Computed values

r²SCAN+rVV10 predicts that SiGeO4 [P63] has a directional harmonic mean hole mass ⟨1/mh*⟩⁻¹ of 2.165 m0.
HSE06@PBE gives a (010) slab of Ga3As2Sb [Imm2] (18.6-Å-thick slab) an ionization potential (IP) of 4.82 eV.
PBE+D3(BJ) predicts that a substitutional Bi impurity at the Mo site in TiMoSe4 [P-6m2] (on 1 of 4 sublattice sites) has a ΔE_sub of 4.11 eV.
PBE gives a (100) slab of NbWSi4 [C2/m] (16.1-Å-thick slab) an E_vac − EF of 4.29 eV.
PBE predicts that Bi2Ge2O7 [Fd-3m] has an enthalpy of formation of -1.42 eV atom⁻¹.
PBEsol predicts that a (110) slab of VNiSi [F-43m] (3.8-Å-thick slab) has a net spin moment of 0.33 μB/atom.
PBEsol predicts that Li3Al2GaO6 [C2/m] has a longitudinal wave speed cL in a polycrystal of 8.274 km/s, a polycrystalline shear wave velocity of 4.940 km/s and an elastic Debye temperature θD of 803.1 K.
PBEsol predicts that a neutral Sb-site vacancy (6-fold site) in a sheet of Sb2STe2 (35 atoms per supercell) has a vertical height h between the lowest and highest atoms of 7.235 Å, an average outward breathing displacement of the defect's nearest neighbours of -0.309 Å and a maximum change in position of a host atom of 0.518 Å.
PBEsol gives the (11-20) surface of L11 PtPd [R-3m] (6.9 Å film) an E_vac − EF of 4.94 eV.
PBEsol gives P substituting for Si (site 1 of 3) in GeSi5 [I-4m2] (1 in 25) a ΔE_sub of 0.21 eV.
HSE06 predicts that a neutral Si antisite on the C site (next to 3 Hf and 1 Si) in HfSiC2 [R3m] (28 atoms per supercell) (remark: doubtful: a label or description may not fit the structure that was computed) has a computed largest spacing between adjacent energy levels near the Fermi level of 0.309 eV and a computed HOMO-LUMO energy gap ΔEHL of 0.000 eV.
PBE predicts that Hf2TiN3 [R32] (remark: doubtful: it includes the strain energy of another functional's geometry) has an enthalpy of formation of -1.29 eV atom⁻¹.